Calculations on Fe2Cu4AlIn7 (C2, monoclinic) with r²SCAN yield an average distance d_avg from Al to the 11 nearest atoms of 2.822 Å and an average distance d_avg from In to the 11 nearest atoms of 2.934 Å.